{"compound": "Hf2 Nb1 O12 Sr4 Zr1", "space_group": "I4/mmm", "method": "MACE-MPA-0 (machine-learned potential)", "remark": "doubtful: the cell and its end members may not have kept one structure", "ΔE_mix vs. P4/mmm Sr2HfNbO6 and P4/mmm Sr2HfZrO6 [meV per atom]": -13.75}